Calculated properties

Eu2CuS2O14Te2 (P-1); DFT-HSE06; computed band gap: 1.85 eV